Computed values

Pt₈Al(100) in I4/mmm, no. 139, 16.5 Å film | LDA | workfunction 5.3 eV
Sc₂ZrO(10-10) in P6₃/mmc, no. 194, 13.6 Å film | vdW-DF3-opt1 | workfunction 3.2 eV
AuAsTe(100) in C2/m, no. 12, 17.2 Å film | PBEsol | workfunction 4.5 eV
TaPd3 in P63/mmc, (0001) surface, 11.5 Å film | PBEsol | workfunction 4.9 eV
PtHg, (110) film, about 8 Å thick, with Cd for the outermost Hg | HSE06 | workfunction 4.4 eV
FeIr3Zn2 in Cmmm, (010) surface, 19.0 Å film | r2SCAN | workfunction 5.1 eV
Y₂PdGa(110) in Fm-3m, no. 225, 7.4 Å film | HSE06 | workfunction 3.5 eV
elemental selenium(100) in Cmcm, no. 63, 12.4 Å film | HSEsol (remark: doubtful) | workfunction 4.9 eV; vs observed: Se (grey, P3121): work function = 5.9 eV
Ti₃Rh₂Pd(110) in P4/mmm, no. 123, 8.2 Å film | HSE12s | workfunction 4.2 eV
Fe in Fm-3m, (111) surface, 9.8 Å film | rMS-RPBEl (remark: doubtful) | workfunction 4.4 eV; vs observed: Fe (Im-3m): work function = 4.3 eV (single crystal, (111) face)
Ta₄WC₅, (100)-oriented film, about 14 Å thick ({211} on the underlying cubic axes), with Nb for the outermost Ta | mBEEF | workfunction 4.0 eV
LaYRhCu(110) in F-43m, no. 216, 7.4 Å film | r2SCAN+SOC | workfunction 3.0 eV